Computed values

Formula & Space group & Method & Result \\
\hline
YNO4 & I41/amd & DFT-r2SCAN & density 4.29 g/cm³; energy above competing phases 292 meV/atom; cohesive energy 4.92 eV/atom \\
LuBe$_{2}$C$_{2}$ & P$\bar{3}$m1, no. 164 & DFT-r2SCAN & density of C p states at the Fermi level 0.258 per eV per atom of any kind \\
Hf$_{4}$CoP & Fdd2, no. 43 & DFT-r2SCAN & formation energy -0.64 eV/atom \\
Ba$_{2}$CrS$_{4}$ & Cmcm, no. 63 & DFT-r2SCAN & largest atomic moment 1.77 μB; magnetisation 0.11 T; lead of parallel spins over the best other order 0.0 meV per magnetic atom \\
Cd4GeSe6 & Cc & HSEsol & magnetic moment 0.00 μB/atom \\
Pd2ZnAl2 & P-3m1 & DFT-r2SCAN & bulk modulus 136 GPa \\
LaPdCu & P6$_{3}$/mmc, no. 194 & DFT-r2SCAN & volume 21.6 Å³/atom \\
Hf(TeO$_{3}$)F$_{2}$ & P$\bar{1}$, no. 2 & r2SCAN+rVV10 & calculated band gap 4.38 eV \\